Relaxed structures from a DFT study of B on Si's site at the C core of the Frank partial of vacancy type in SiC (P63mc)

They can include metastable forms and reference structures, such as a clean host or a free molecule. Learned potentials proposed many of the starting structures, and made any amorphous part.

The defect in the dipole's cell (BC360Si359, charge -1), relaxed in r2SCAN:
720
Lattice="15.9459 -19.0004 0.0069 16.0182 19.0004 0.1043 0 0 12.3107" pbc="T T T"
Si 19.472 -8.435 0.049
C 21.252 -8.998 0.052
C 14.193 -6.484 0.05
C 19.48 -6.547 0.072
Si 15.977 -5.925 0.069
Si 21.234 -5.867 0.075
C 16.027 -4.057 0.106
C 21.251 -4.001 0.095
C 10.707 -3.73 0.065
Si 17.787 -3.436 0.111
Si 12.512 -3.282 0.106
C 9.004 2.841 0.122
Si 21.248 3.991 0.148
C 10.69 5.597 0.117
Si 7.121 5.739 0.067
C 16.011 5.929 0.124
C 21.277 5.852 0.107
Si 12.457 6.366 0.12
Si 17.77 6.571 0.116
C 7.127 7.65 0.065
C 12.468 8.248 0.097
C 17.769 8.464 0.091
Si 10.66 8.674 0.087
Si 15.991 9.075 0.091
C 10.663 10.558 0.065
C 17.866 -1.563 0.152
C 12.553 -1.45 0.19
Si 16.118 -0.935 0.163
Si 21.355 -0.915 0.152
B 10.997 -0.801 0.228
C 16.126 0.931 0.196
Si 14.385 1.545 0.21
Si 19.537 1.551 0.225
C 14.297 3.408 0.164
C 19.494 3.422 0.158
Si 10.733 3.732 0.154
Si 16.03 4.053 0.155
C 11.067 0.81 0.292
C 21.276 0.916 0.306
Si 9.274 0.98 0.395
Si 6.377 0.229 1.218
C 4.499 -0.356 1.344
C 25.257 0.46 1.345
C 8.015 -3.303 1.402
C 2.63 -2.9 1.442
Si 4.464 -2.303 1.416
Si 0.791 0.324 1.423
C 16.782 -16.753 1.468
C 18.617 -14.2 1.519
C 13.232 -14.036 1.499
Si 15.031 -13.486 1.512
Si 20.408 -13.52 1.547
C 15.041 -11.569 1.542
C 9.731 -11.096 1.518
Si 13.285 -10.818 1.535
C 7.946 -8.383 1.501
Si 11.513 -8.141 1.539
C 6.172 -5.666 1.475
Si 7.981 -5.206 1.46
Si 24.226 -1.105 1.538
C 30.892 -0.306 1.535
Si 27.184 0.532 1.477
C 6.353 2.284 1.479
Si 2.667 2.877 1.468
C 20.4 -11.589 1.574
Si 18.607 -10.996 1.561
C 18.597 -9.096 1.581
C 13.265 -8.928 1.554
C 23.924 -8.751 1.601
Si 16.828 -8.454 1.577
Si 22.118 -8.309 1.596
C 16.842 -6.566 1.604
C 22.117 -6.44 1.61
C 11.518 -6.265 1.556
Si 18.607 -5.936 1.614
Si 13.332 -5.815 1.586
Si 23.864 -5.714 1.6
C 18.643 -4.063 1.643
C 13.388 -3.967 1.63
C 23.842 -3.893 1.597
Si 15.169 -3.41 1.646
Si 20.392 -3.405 1.642
Si 9.847 -2.96 1.568
Si 25.495 -2.979 1.592
C 29.108 -2.935 1.565
C 27.365 2.522 1.561
Si 29.187 3.027 1.574
Si 8.051 3.29 1.626
Si 23.877 3.802 1.578
C 8.031 5.209 1.617
C 23.933 5.648 1.588
Si 25.754 6.007 1.601
Si 9.779 6.087 1.647
Si 20.415 6.511 1.643
C 9.797 7.975 1.629
Si 7.982 8.368 1.606
C 15.123 8.419 1.635
C 20.419 8.393 1.621
Si 23.995 8.729 1.608
Si 13.329 8.936 1.631
Si 18.656 9.079 1.625
C 13.319 10.838 1.608
C 18.643 10.978 1.606
Si 11.51 11.294 1.602
Si 22.207 11.425 1.601
Si 16.859 11.633 1.603
C 11.495 13.211 1.589
C 16.842 13.556 1.582
Si 13.217 14.085 1.58
Si 18.642 14.176 1.575
Si 14.972 16.754 1.553
C 15.251 -1.548 1.69
C 20.487 -1.544 1.684
C 10.027 -1.149 1.715
Si 13.499 -0.915 1.695
Si 18.724 -0.937 1.694
Si 16.955 1.561 1.733
C 11.677 3.301 1.697
C 16.897 3.439 1.697
C 22.093 3.36 1.691
Si 13.405 3.976 1.696
Si 18.64 4.055 1.692
C 13.371 5.833 1.664
C 18.642 5.932 1.659
Si 15.123 6.531 1.659
C 13.571 0.928 1.76
C 18.696 0.928 1.753
Si 11.819 1.474 1.786
Si 22.166 1.514 1.884
C 8.798 -0.075 2.026
C 7.3 -0.563 2.605
Si 24.477 1.276 2.831
Si 7.195 -2.506 2.894
Si 3.572 0.304 2.914
C 14.04 -16.691 3.003
Si 15.874 -16.097 3.012
C 15.913 -14.172 3.046
Si 12.382 -13.294 3.043
Si 8.849 -7.84 3.039
C 8.834 -5.944 3.017
Si 5.318 -4.941 3.005
C 5.352 -3 2.965
C 1.719 -0.324 2.952
C 28.058 -0.27 3.039
C 3.588 2.237 2.998
Si 5.41 2.905 3.024
Si 17.713 -13.556 3.061
C 17.716 -11.636 3.093
C 12.383 -11.381 3.07
Si 15.941 -10.966 3.086
Si 21.265 -10.888 3.121
Si 10.637 -10.564 3.06
C 15.934 -9.071 3.108
C 21.252 -8.998 3.129
C 10.6 -8.675 3.07
Si 14.176 -8.358 3.099
Si 19.472 -8.435 3.126
Si 24.798 -8.045 3.141
C 14.192 -6.481 3.124
C 19.479 -6.547 3.15
C 24.799 -6.173 3.138
Si 15.977 -5.924 3.145
Si 10.661 -5.554 3.089
Si 26.52 -5.271 3.134
C 10.708 -3.694 3.134
Si 22.988 -3.318 3.136
C 26.491 -3.34 3.128
Si 28.157 -2.335 3.099
C 23.153 -1.422 3.11
Si 29.96 0.356 3.071
C 24.698 3.094 3.095
Si 26.543 3.327 3.111
C 5.383 4.87 3.079
C 26.601 5.249 3.135
Si 7.121 5.739 3.142
Si 23.075 6.333 3.139
C 7.127 7.649 3.142
C 23.078 8.207 3.145
C 10.663 10.559 3.143
C 21.306 10.851 3.142
C 15.975 10.98 3.146
Si 14.175 11.549 3.142
Si 19.541 11.59 3.14
C 14.147 13.492 3.122
C 19.531 13.509 3.118
Si 15.93 14.187 3.117
C 15.903 16.117 3.095
Si 17.73 16.751 3.082
Si 21.234 -5.867 3.152
C 16.025 -4.055 3.18
C 21.251 -4.001 3.172
Si 17.787 -3.435 3.187
Si 12.545 -3.324 3.179
C 17.863 -1.563 3.226
Si 16.114 -0.935 3.231
Si 21.355 -0.915 3.229
C 8.99 2.858 3.198
C 14.294 3.408 3.242
C 19.494 3.422 3.235
Si 10.737 3.727 3.227
Si 21.248 3.991 3.226
Si 16.03 4.053 3.232
C 10.691 5.593 3.193
C 16.011 5.929 3.202
C 21.277 5.852 3.184
Si 12.457 6.366 3.197
Si 17.77 6.571 3.194
C 12.468 8.248 3.175
C 17.769 8.464 3.169
Si 10.66 8.674 3.164
Si 21.323 8.961 3.155
Si 15.991 9.076 3.169
C 12.693 -1.504 3.268
Si 10.978 -0.869 3.272
C 16.124 0.931 3.273
Si 14.384 1.546 3.284
Si 19.537 1.551 3.302
C 11.05 0.921 3.374
C 21.276 0.916 3.384
Si 9.232 1.014 3.463
Si 6.368 0.229 4.294
C 4.496 -0.356 4.42
C 25.256 0.46 4.423
C 16.782 -16.753 4.545
Si 7.974 -5.217 4.538
C 8 -3.315 4.483
C 2.629 -2.901 4.52
Si 4.463 -2.304 4.492
Si 0.791 0.324 4.5
Si 2.667 2.877 4.545
C 18.617 -14.2 4.596
C 13.232 -14.036 4.577
Si 15.031 -13.486 4.589
Si 20.408 -13.52 4.625
C 15.041 -11.568 4.62
C 9.731 -11.096 4.595
Si 18.607 -10.996 4.639
Si 13.285 -10.817 4.613
C 13.265 -8.926 4.631
C 7.946 -8.382 4.578
Si 11.512 -8.138 4.615
C 11.517 -6.258 4.632
C 6.166 -5.671 4.553
C 29.109 -2.935 4.643
Si 24.226 -1.105 4.616
C 30.892 -0.306 4.613
Si 27.184 0.532 4.555
C 6.351 2.285 4.556
C 27.365 2.522 4.639
Si 14.972 16.754 4.63
C 20.4 -11.589 4.651
C 18.597 -9.096 4.659
C 23.924 -8.752 4.678
Si 16.827 -8.454 4.654
Si 22.118 -8.309 4.673
C 16.841 -6.565 4.681
C 22.117 -6.439 4.688
Si 18.606 -5.935 4.691
Si 13.336 -5.824 4.668
Si 23.864 -5.714 4.678
C 18.643 -4.063 4.72
C 13.396 -3.978 4.716
C 23.842 -3.893 4.675
Si 15.177 -3.414 4.727
Si 20.392 -3.405 4.719
Si 9.821 -3.002 4.677
Si 25.495 -2.979 4.67
Si 29.187 3.028 4.651
Si 8.043 3.3 4.709
Si 23.877 3.802 4.655
C 8.03 5.214 4.696
C 23.933 5.648 4.666
C 13.373 5.838 4.742
C 18.642 5.932 4.736
Si 25.754 6.007 4.678
Si 9.78 6.087 4.723
Si 15.125 6.533 4.737
Si 20.415 6.51 4.721
C 9.797 7.975 4.706
Si 7.982 8.368 4.683
C 15.124 8.421 4.713
C 20.419 8.393 4.699
Si 23.995 8.729 4.685
Si 13.329 8.936 4.709
Si 18.656 9.078 4.703
C 13.319 10.838 4.685
C 18.643 10.977 4.683
Si 11.51 11.294 4.679
Si 22.204 11.421 4.679
Si 16.859 11.633 4.681
C 11.495 13.211 4.666
C 16.842 13.556 4.659
Si 13.217 14.085 4.658
Si 18.641 14.175 4.652
C 15.275 -1.551 4.777
C 20.486 -1.544 4.761
Si 13.544 -0.914 4.8
Si 18.723 -0.937 4.77
C 13.571 0.927 4.838
C 18.696 0.928 4.831
Si 16.955 1.56 4.81
C 11.681 3.317 4.785
C 16.896 3.438 4.774
C 22.093 3.36 4.769
Si 13.41 3.984 4.775
Si 18.64 4.055 4.77
C 9.951 -1.175 4.874
Si 11.829 1.5 4.886
Si 22.166 1.514 4.962
C 8.766 -0.068 5.121
C 7.283 -0.559 5.688
Si 24.477 1.276 5.909
C 5.348 -3.001 6.044
Si 7.186 -2.508 5.977
C 1.718 -0.325 6.029
Si 3.57 0.305 5.992
C 14.04 -16.691 6.081
Si 15.874 -16.097 6.09
C 15.913 -14.172 6.124
Si 17.713 -13.556 6.139
Si 12.382 -13.294 6.121
C 12.383 -11.381 6.147
Si 10.637 -10.563 6.137
C 10.6 -8.673 6.148
Si 8.848 -7.842 6.117
C 8.833 -5.945 6.096
Si 5.316 -4.943 6.084
C 28.058 -0.27 6.116
Si 29.96 0.356 6.149
C 3.587 2.237 6.076
Si 5.408 2.906 6.103
C 17.716 -11.636 6.171
Si 15.942 -10.967 6.164
Si 21.264 -10.888 6.199
C 15.934 -9.072 6.186
C 21.251 -8.998 6.207
Si 14.176 -8.36 6.178
Si 19.472 -8.434 6.204
Si 24.798 -8.045 6.218
C 14.193 -6.485 6.205
C 19.479 -6.546 6.227
C 24.799 -6.173 6.216
Si 15.978 -5.926 6.224
Si 21.233 -5.867 6.23
Si 10.661 -5.562 6.172
Si 26.52 -5.271 6.212
C 10.708 -3.701 6.223
Si 22.988 -3.318 6.213
C 26.491 -3.34 6.205
Si 28.157 -2.335 6.177
C 23.152 -1.422 6.187
C 24.698 3.094 6.173
Si 26.543 3.327 6.189
C 5.383 4.87 6.157
C 26.601 5.249 6.213
Si 7.12 5.741 6.222
Si 23.075 6.333 6.217
C 7.126 7.651 6.22
C 23.078 8.207 6.223
C 17.769 8.464 6.247
Si 10.659 8.674 6.242
Si 21.322 8.96 6.234
Si 15.992 9.076 6.247
C 10.663 10.559 6.22
C 21.305 10.85 6.221
C 15.975 10.981 6.224
Si 14.175 11.549 6.22
Si 19.54 11.589 6.218
C 14.147 13.492 6.2
C 19.529 13.508 6.196
Si 15.93 14.187 6.195
C 15.903 16.117 6.172
Si 17.73 16.751 6.16
C 16.028 -4.057 6.261
C 21.25 -4 6.25
Si 17.79 -3.436 6.266
Si 12.547 -3.331 6.26
C 17.871 -1.564 6.307
C 12.692 -1.508 6.345
Si 16.128 -0.935 6.318
Si 21.353 -0.915 6.307
C 8.99 2.862 6.276
C 14.296 3.409 6.32
C 19.493 3.422 6.313
Si 10.736 3.737 6.311
Si 21.248 3.991 6.303
Si 16.032 4.054 6.31
C 10.69 5.6 6.273
C 16.012 5.929 6.28
C 21.277 5.852 6.262
Si 12.458 6.369 6.276
Si 17.77 6.571 6.272
C 12.468 8.25 6.253
Si 10.978 -0.873 6.397
C 16.127 0.931 6.351
Si 14.388 1.548 6.366
Si 19.537 1.55 6.38
C 11.044 0.916 6.454
C 21.275 0.916 6.461
Si 9.225 1.02 6.554
Si 6.36 0.23 7.376
C 4.493 -0.356 7.499
C 25.257 0.46 7.5
C 16.782 -16.753 7.623
C 6.166 -5.67 7.631
Si 7.973 -5.216 7.617
C 8 -3.313 7.562
C 2.629 -2.901 7.598
Si 4.462 -2.304 7.572
Si 0.791 0.323 7.578
Si 27.184 0.532 7.633
C 6.349 2.285 7.634
Si 2.667 2.877 7.623
C 18.617 -14.201 7.674
C 13.232 -14.036 7.655
Si 15.031 -13.486 7.667
Si 20.408 -13.52 7.703
C 15.041 -11.568 7.697
C 20.4 -11.589 7.729
C 9.731 -11.096 7.673
Si 18.607 -10.996 7.717
Si 13.285 -10.817 7.691
C 18.597 -9.096 7.736
C 13.265 -8.926 7.71
Si 16.828 -8.454 7.733
C 7.946 -8.382 7.656
Si 11.513 -8.139 7.694
C 11.518 -6.259 7.713
Si 13.337 -5.825 7.748
Si 25.495 -2.979 7.747
C 29.109 -2.935 7.721
Si 24.226 -1.105 7.693
C 30.892 -0.306 7.691
C 27.365 2.522 7.717
Si 29.187 3.028 7.729
Si 23.877 3.802 7.733
C 23.933 5.648 7.744
C 11.495 13.211 7.744
C 16.842 13.556 7.738
Si 13.217 14.085 7.735
Si 18.641 14.175 7.731
Si 14.972 16.754 7.708
C 23.924 -8.751 7.756
Si 22.117 -8.309 7.751
C 16.841 -6.565 7.76
C 22.116 -6.439 7.766
Si 18.606 -5.935 7.77
Si 23.864 -5.714 7.756
C 18.643 -4.063 7.8
C 13.397 -3.979 7.795
C 23.842 -3.893 7.753
Si 15.178 -3.414 7.807
Si 20.392 -3.405 7.798
Si 9.821 -3.003 7.775
C 20.486 -1.544 7.841
Si 8.043 3.301 7.791
C 22.093 3.36 7.846
Si 18.641 4.055 7.848
C 8.03 5.214 7.775
C 13.372 5.838 7.819
C 18.642 5.932 7.814
Si 25.754 6.007 7.756
Si 9.779 6.088 7.804
Si 15.125 6.533 7.815
Si 20.415 6.51 7.799
C 9.797 7.976 7.785
Si 7.982 8.368 7.762
C 15.124 8.421 7.79
C 20.419 8.393 7.777
Si 23.995 8.729 7.763
Si 13.329 8.936 7.787
Si 18.656 9.078 7.781
C 13.319 10.838 7.763
C 18.643 10.977 7.762
Si 11.51 11.294 7.757
Si 22.204 11.421 7.757
Si 16.859 11.633 7.759
C 15.275 -1.552 7.855
Si 13.544 -0.914 7.886
Si 18.724 -0.938 7.853
C 13.57 0.927 7.914
C 18.696 0.928 7.909
Si 16.956 1.56 7.891
C 11.681 3.316 7.863
C 16.897 3.438 7.853
Si 13.41 3.984 7.854
C 9.952 -1.176 7.987
Si 11.827 1.498 7.971
Si 22.166 1.514 8.039
C 8.766 -0.066 8.202
C 7.282 -0.555 8.766
Si 24.477 1.276 8.986
C 5.349 -3 9.122
Si 7.19 -2.503 9.059
C 1.718 -0.325 9.108
Si 3.571 0.305 9.072
C 14.04 -16.691 9.158
Si 15.874 -16.098 9.168
C 15.913 -14.172 9.201
Si 17.713 -13.556 9.217
Si 12.382 -13.294 9.198
C 17.716 -11.636 9.248
C 12.383 -11.382 9.225
Si 15.942 -10.967 9.242
Si 10.637 -10.564 9.215
C 10.6 -8.675 9.225
Si 8.849 -7.84 9.196
C 8.834 -5.943 9.174
Si 5.318 -4.941 9.162
C 28.058 -0.27 9.194
Si 29.96 0.356 9.227
C 3.587 2.237 9.154
Si 5.409 2.905 9.183
C 5.383 4.87 9.235
Si 17.73 16.751 9.239
Si 21.265 -10.888 9.277
C 15.934 -9.072 9.264
C 21.251 -8.998 9.285
Si 14.176 -8.359 9.258
Si 19.472 -8.435 9.282
Si 24.798 -8.045 9.296
C 14.193 -6.482 9.286
C 19.479 -6.547 9.305
C 24.799 -6.173 9.294
Si 15.977 -5.924 9.303
Si 21.233 -5.867 9.308
Si 10.663 -5.557 9.255
Si 26.52 -5.271 9.29
C 16.026 -4.056 9.342
C 21.251 -4.001 9.328
C 10.71 -3.697 9.31
Si 17.787 -3.436 9.346
Si 12.547 -3.326 9.341
Si 22.988 -3.318 9.291
C 26.491 -3.34 9.283
Si 28.157 -2.335 9.255
C 23.153 -1.422 9.265
C 24.698 3.094 9.25
Si 26.543 3.327 9.266
C 26.601 5.249 9.29
Si 7.12 5.739 9.302
C 21.277 5.852 9.34
Si 23.075 6.333 9.295
Si 17.77 6.571 9.35
C 7.127 7.65 9.299
C 12.468 8.249 9.331
C 23.078 8.207 9.301
C 17.769 8.464 9.324
Si 10.66 8.675 9.321
Si 21.323 8.961 9.312
Si 15.991 9.076 9.325
C 10.663 10.559 9.298
C 21.306 10.851 9.299
C 15.975 10.98 9.302
Si 14.175 11.549 9.298
Si 19.541 11.59 9.296
C 14.147 13.492 9.278
C 19.531 13.509 9.274
Si 15.929 14.187 9.273
C 15.903 16.117 9.25
C 17.864 -1.563 9.388
C 12.695 -1.505 9.422
Si 16.116 -0.935 9.405
Si 21.355 -0.915 9.385
C 16.125 0.93 9.429
Si 14.385 1.545 9.447
C 8.991 2.857 9.354
C 14.295 3.408 9.397
C 19.494 3.422 9.391
Si 10.737 3.729 9.394
Si 21.248 3.991 9.381
Si 16.03 4.053 9.388
C 10.691 5.595 9.352
C 16.011 5.929 9.358
Si 12.457 6.367 9.354
Si 10.983 -0.874 9.524
C 11.046 0.918 9.533
C 21.276 0.916 9.539
Si 19.538 1.551 9.458
Si 9.227 1.009 9.645
Si 6.367 0.23 10.458
C 8.016 -3.297 10.639
C 4.496 -0.356 10.577
C 25.257 0.46 10.578
C 16.782 -16.753 10.701
C 13.232 -14.036 10.732
Si 15.031 -13.487 10.745
C 7.946 -8.383 10.733
C 6.172 -5.664 10.708
Si 7.982 -5.204 10.695
C 2.629 -2.9 10.676
Si 4.463 -2.303 10.651
Si 0.791 0.323 10.656
Si 27.184 0.532 10.71
C 6.351 2.283 10.713
Si 2.667 2.877 10.701
C 18.617 -14.201 10.752
Si 20.408 -13.521 10.781
C 15.041 -11.569 10.775
C 20.4 -11.589 10.807
C 9.731 -11.096 10.75
Si 18.607 -10.996 10.794
Si 13.286 -10.818 10.769
C 18.597 -9.096 10.814
C 13.265 -8.929 10.788
C 23.924 -8.751 10.834
Si 16.828 -8.454 10.81
Si 22.118 -8.309 10.829
Si 11.514 -8.141 10.77
C 16.842 -6.566 10.837
C 22.117 -6.439 10.843
C 11.519 -6.266 10.788
Si 18.607 -5.936 10.848
Si 13.333 -5.816 10.829
Si 23.864 -5.714 10.833
C 23.842 -3.893 10.831
Si 25.495 -2.979 10.825
C 29.109 -2.935 10.798
Si 24.226 -1.105 10.771
C 30.892 -0.306 10.768
C 27.365 2.522 10.794
Si 29.187 3.027 10.807
Si 23.877 3.802 10.811
C 23.933 5.648 10.821
Si 25.754 6.007 10.834
Si 7.982 8.368 10.839
Si 23.995 8.729 10.841
C 13.319 10.838 10.841
C 18.643 10.978 10.839
Si 11.51 11.294 10.835
Si 22.207 11.425 10.834
Si 16.859 11.633 10.837
C 11.495 13.211 10.822
C 16.842 13.556 10.815
Si 13.217 14.085 10.813
Si 18.641 14.176 10.809
Si 14.972 16.754 10.786
C 18.643 -4.063 10.877
C 13.388 -3.969 10.881
Si 15.169 -3.411 10.888
Si 20.392 -3.405 10.876
Si 9.842 -2.966 10.881
C 15.254 -1.55 10.942
C 20.487 -1.544 10.918
Si 18.724 -0.937 10.93
Si 8.05 3.293 10.873
C 11.68 3.304 10.945
C 16.897 3.439 10.93
C 22.093 3.36 10.924
Si 13.406 3.977 10.933
Si 18.641 4.055 10.925
C 8.031 5.211 10.853
C 13.371 5.834 10.897
C 18.642 5.932 10.892
Si 9.778 6.088 10.881
Si 15.124 6.531 10.892
Si 20.415 6.511 10.877
C 9.797 7.976 10.862
C 15.123 8.42 10.868
C 20.419 8.393 10.855
Si 13.329 8.936 10.865
Si 18.656 9.079 10.859
Si 13.505 -0.915 10.991
C 13.571 0.928 10.99
C 18.696 0.928 10.987
Si 16.955 1.56 10.968
Si 11.82 1.477 11.065
Si 22.166 1.514 11.117
C 10.029 -1.149 11.167
C 8.786 -0.081 11.283
C 7.293 -0.558 11.844
Si 7.193 -2.499 12.134
Si 3.573 0.304 12.15
Si 24.477 1.276 12.064
C 14.04 -16.691 12.236
Si 15.874 -16.098 12.245
Si 5.319 -4.94 12.24
C 5.351 -2.999 12.199
C 1.719 -0.324 12.186
C 3.587 2.237 12.232
C 15.913 -14.172 12.279
Si 17.713 -13.556 12.294
Si 12.382 -13.294 12.276
C 17.716 -11.636 12.326
C 12.383 -11.382 12.303
Si 15.942 -10.967 12.32
Si 10.637 -10.563 12.293
C 15.934 -9.072 12.341
C 10.6 -8.675 12.303
Si 14.176 -8.36 12.334
Si 8.847 -7.841 12.272
C 8.831 -5.948 12.25
Si 10.662 -5.568 12.326
Si 28.157 -2.335 12.332
C 23.153 -1.422 12.343
C 28.058 -0.27 12.272
Si 29.96 0.356 12.304
Si 5.41 2.904 12.26
C 24.698 3.094 12.328
Si 26.543 3.327 12.344
C 5.383 4.87 12.313
C 15.903 16.117 12.328
Si 17.73 16.751 12.316
Si 21.265 -10.888 12.355
Si 24.798 -8.045 12.374
C 24.799 -6.173 12.371
Si 26.52 -5.271 12.367
Si 22.988 -3.318 12.369
C 26.492 -3.34 12.361
C 26.601 5.249 12.368
Si 23.075 6.333 12.372
C 23.078 8.207 12.378
Si 21.323 8.962 12.389
C 21.307 10.852 12.376
C 15.975 10.98 12.38
Si 14.175 11.549 12.375
Si 19.541 11.59 12.374
C 14.147 13.492 12.355
C 19.532 13.509 12.351
Si 15.93 14.187 12.35
